- bare Mo(110), surface Mo atom (bonded to H and 10 Mo, and to Si of the adsorbate; level with the adsorbate-free surface's top heavy atom; one of 3 alike) beside the adsorbed product of the step SiH2* → SiH* + H* (earlier: SiH4 dissociates at its bond to H, then the fragment gives H to the face), coverage 0.89 per nm²: r2SCAN+rVV10 (remark: the product may have lower forms) d(Mo–H) 1.97 Å, shortest Mo–Mo bond length 2.69 Å, longest Mo–Mo bond length 3.27 Å, surface–adsorbate Mo–Si bond length 2.44 Å